{"formula": "the aqueous cleavage of the Si-N bond of Si(NH2)F2-NHSiH3 (a cluster model of silicon nitride) by HF with H3O⁺", "case": "3 further explicit waters, etchant at 1 mol/L, its parts already together, associative path", "xc": "ωB97M-V/SMD//B3LYP-D4", "remark": "this method missed its lab check", "Gibbs energy of the reactant complex relative to the separated reactants (25 °C) [kJ/mol]": 16.5, "Gibbs energy of the first transition state relative to the separated reactants (Si-O forms and H transfer, 25 °C) [kJ/mol]": 22.2, "Gibbs energy of the first intermediate relative to the separated reactants (adduct, 25 °C) [kJ/mol]": -19.6, "Gibbs energy of the second transition state relative to the separated reactants (3 H transfers, 25 °C) [kJ/mol]": -16.6, "Gibbs energy of the second intermediate relative to the separated reactants (adduct, 25 °C) [kJ/mol]": -22.7, "Gibbs energy of the third transition state relative to the separated reactants (H transfer, 25 °C) [kJ/mol]": -18.1}
{"formula": "Ge–N bond cleavage in Ge(OH)3-NHGe(OH)3 (a cluster model of an oxidized germanium nitride surface) by H3PO4 in aqueous solution", "case": "3 additional explicit water molecules, 1 M etchant, associative mechanism", "xc": "PBE0-D3(BJ)/SMD//B3LYP-D4", "remark": "this method missed its lab check", "Gibbs energy of the reactant complex relative to the separated reactants (25 °C) [kJ/mol]": -2.5, "Gibbs energy of the first transition state relative to the separated reactants (Ge-O forms, 25 °C) [kJ/mol]": 8.2, "Gibbs energy of the intermediate relative to the separated reactants (adduct, 25 °C) [kJ/mol]": -16.5, "Gibbs energy of the second transition state relative to the separated reactants (Ge-N breaks, 25 °C) [kJ/mol]": -0.2, "Gibbs energy of the product complex relative to the separated reactants (25 °C) [kJ/mol]": -39.0}
{"formula": "hydrolysis of the Ge–Si bond in the SiGe cluster model Ge(SiH3)2F-SiH3 by H2O in aqueous solution", "case": "3 additional explicit water molecules, pure water, associative mechanism", "xc": "ωB97M-V/SMD//B3LYP-D4", "remark": "this method missed its lab check", "Gibbs energy of the reactant complex relative to the separated reactants (25 °C) [kJ/mol]": 13.0, "Gibbs energy of the second transition state relative to the separated reactants (Ge-Si breaks and 2 H transfers, 25 °C) [kJ/mol]": 166.2, "Gibbs energy of the product complex relative to the separated reactants (25 °C) [kJ/mol]": 0.8}
{"formula": "splitting of the BF2-OSi(OH)3 cluster (borosilicate glass model) at its B-O linkage by HF with H3O⁺ participation in aqueous medium", "case": "associative mechanism, 3 additional explicit waters, preformed etchant complex at 1 mol/L", "xc": "r2SCAN-D4/SMD//B3LYP-D4", "remark": "this method missed its lab check", "Gibbs energy of the reactant complex relative to the separated reactants (25 °C) [kJ/mol]": 19.0, "Gibbs energy of the first transition state relative to the separated reactants (B-F forms and H transfer, 25 °C) [kJ/mol]": 21.3, "Gibbs energy of the first intermediate relative to the separated reactants (adduct, 25 °C) [kJ/mol]": -26.4, "Gibbs energy of the second transition state relative to the separated reactants (H transfer, 25 °C) [kJ/mol]": -23.0, "Gibbs energy of the second intermediate relative to the separated reactants (adduct, 25 °C) [kJ/mol]": -20.8, "Gibbs energy of the product complex relative to the separated reactants (25 °C) [kJ/mol]": -23.2}
{"formula": "reaction of HF with Si(NH2)3–N(CH3)SiH3 (model compound for SiCN) that cleaves the Si–N linkage in aqueous solution", "case": "3 additional explicit water molecules, 1 M etchant, associative mechanism", "xc": "ωB97M-V/SMD//B3LYP-D4", "remark": "this method missed its lab check", "Gibbs energy of the reactant complex relative to the separated reactants (25 °C) [kJ/mol]": -3.2, "Gibbs energy of the first transition state relative to the separated reactants (Si-F forms, 25 °C) [kJ/mol]": 13.0, "Gibbs energy of the first intermediate relative to the separated reactants (adduct, 25 °C) [kJ/mol]": -38.2, "Gibbs energy of the second intermediate relative to the separated reactants (adduct, 25 °C) [kJ/mol]": 4.6, "Gibbs energy of the third transition state relative to the separated reactants (H transfer, 25 °C) [kJ/mol]": 8.1, "Gibbs energy of the third intermediate relative to the separated reactants (adduct, 25 °C) [kJ/mol]": -13.1}
{"formula": "aqueous cleavage of the Si-O bond of Si(OSiH3)2(SiH3)-OSiH3 (a cluster model of silicon's native oxide) by HF2⁻", "case": "3 additional explicit water molecules, 1 M etchant, associative mechanism", "xc": "LC-ωPBE-D3(BJ)/SMD//B3LYP-D4", "remark": "this method missed its lab check", "Gibbs energy of the reactant complex relative to the separated reactants (25 °C) [kJ/mol]": 39.8, "Gibbs energy of the first transition state relative to the separated reactants (Si-F forms, 25 °C) [kJ/mol]": 53.9, "Gibbs energy of the intermediate relative to the separated reactants (adduct, 25 °C) [kJ/mol]": 44.6, "Gibbs energy of the second transition state relative to the separated reactants (Si-O breaks and H transfer, 25 °C) [kJ/mol]": 59.1, "Gibbs energy of the product complex relative to the separated reactants (25 °C) [kJ/mol]": 21.1}
{"formula": "acid hydrolysis of the Si–C bond in the low-k organosilicate cluster model Si(OSiH3)(OH)2-CH3 by aqueous H3O⁺", "case": "3 extra explicit H2O, [etchant] = 1 M, dissociative mechanism", "xc": "DLPNO-CCSD(T)/CBS//B3LYP-D4 plus ωB97M-V/SMD solvation", "remark": "this method missed its lab check; probably too high, as the hydronium must stay beside the bond", "Gibbs energy of the reactant complex relative to the separated reactants (25 °C) [kJ/mol]": 33.4, "Gibbs energy of the first transition state relative to the separated reactants (Si-C breaks and H transfer, 25 °C) [kJ/mol]": 185.1, "Gibbs energy of the intermediate relative to the separated reactants (with the bond broken and nothing in its place, 25 °C) [kJ/mol]": 162.7, "Gibbs energy of the product complex relative to the separated reactants (25 °C) [kJ/mol]": -42.9}
{"formula": "splitting of the germanium–hydrogen bond of Ge(SiH3)F2–H (a cluster mimicking SiGe) by HF dissolved in water", "case": "3 additional explicit water molecules, 1 M etchant, associative mechanism", "xc": "LC-ωPBE-D3(BJ)/SMD//B3LYP-D4", "remark": "this method missed its lab check", "Gibbs energy of the reactant complex relative to the separated reactants (25 °C) [kJ/mol]": 22.5, "Gibbs energy of the first transition state relative to the separated reactants (Ge-F forms and H transfer, 25 °C) [kJ/mol]": 23.5, "Gibbs energy of the intermediate relative to the separated reactants (adduct, 25 °C) [kJ/mol]": 22.3, "Gibbs energy of the second transition state relative to the separated reactants (Ge-H breaks and H transfer, 25 °C) [kJ/mol]": 126.6, "Gibbs energy of the product complex relative to the separated reactants (25 °C) [kJ/mol]": 0.9}
{"formula": "reaction of HF with Si(OSiH3)3–OH (model compound for SiO2) that cleaves the Si–O linkage in aqueous solution", "case": "3 additional explicit water molecules, 1 M etchant, associative mechanism", "xc": "ωB97M-V/SMD//B3LYP-D4", "remark": "this method missed its lab check", "Gibbs energy of the reactant complex relative to the separated reactants (25 °C) [kJ/mol]": 24.4, "Gibbs energy of the first transition state relative to the separated reactants (Si-F forms and 2 H transfers, 25 °C) [kJ/mol]": 59.2, "Gibbs energy of the first intermediate relative to the separated reactants (adduct, 25 °C) [kJ/mol]": 51.1, "Gibbs energy of the second transition state relative to the separated reactants (2 H transfers, 25 °C) [kJ/mol]": 54.1, "Gibbs energy of the second intermediate relative to the separated reactants (adduct, 25 °C) [kJ/mol]": 24.7, "Gibbs energy of the third transition state relative to the separated reactants (Si-O breaks, 25 °C) [kJ/mol]": 38.3}
{"formula": "Si(OH)3-NH2 + 2 HF reaction in water (Si–N cleavage, silicon nitride cluster model)", "case": "associative mechanism, 3 additional explicit waters, preformed etchant complex at 1 mol/L", "xc": "DLPNO-CCSD(T)/CBS//B3LYP-D4 plus ωB97M-V/SMD solvation", "remark": "this method missed its lab check", "Gibbs energy of the reactant complex relative to the separated reactants (25 °C) [kJ/mol]": -6.1, "Gibbs energy of the first transition state relative to the separated reactants (Si-F forms and H transfer, 25 °C) [kJ/mol]": 2.8, "Gibbs energy of the intermediate relative to the separated reactants (adduct, 25 °C) [kJ/mol]": -45.6, "Gibbs energy of the second transition state relative to the separated reactants (Si-N breaks, 25 °C) [kJ/mol]": -29.2, "Gibbs energy of the product complex relative to the separated reactants (25 °C) [kJ/mol]": -74.5}
{"formula": "aqueous cleavage of the Si-H bond of Si-H on the dimer of a nine-atom cage cut from Si(100) and capped with H (a cluster model of silicon) by F⁻", "case": "3 additional explicit water molecules, 1 M etchant, associative mechanism", "xc": "ωB97M-V/C-PCM//B3LYP-D4", "remark": "this method missed its lab check", "Gibbs energy of the reactant complex relative to the separated reactants (25 °C) [kJ/mol]": 38.9, "Gibbs energy of the first transition state relative to the separated reactants (Si-O forms and 2 H transfers, 25 °C) [kJ/mol]": 95.9, "Gibbs energy of the first intermediate relative to the separated reactants (adduct, 25 °C) [kJ/mol]": 88.3, "Gibbs energy of the second transition state relative to the separated reactants (Si-F forms, Si-O breaks and 3 H transfers, 25 °C) [kJ/mol]": 141.9, "Gibbs energy of the second intermediate relative to the separated reactants (adduct, 25 °C) [kJ/mol]": 44.2, "Gibbs energy of the third transition state relative to the separated reactants (Si-H breaks and H transfer, 25 °C) [kJ/mol]": 136.9}
{"formula": "aqueous cleavage of the Ge-Ge bond of GeH2(GeH3)-GeH3 (a cluster model of germanium) by two HF", "case": "3 more waters included explicitly, 1 mol dm⁻³ etchant with its components already associated, proceeds directly with no adduct", "xc": "r2SCAN-D4/SMD//B3LYP-D4", "remark": "this method missed its lab check", "Gibbs energy of the reactant complex relative to the separated reactants (25 °C) [kJ/mol]": 30.8, "Gibbs energy of the transition state relative to the separated reactants (Ge-F forms, Ge-Ge breaks and 5 H transfers, 25 °C) [kJ/mol]": 158.9, "Gibbs energy of the product complex relative to the separated reactants (25 °C) [kJ/mol]": 43.5}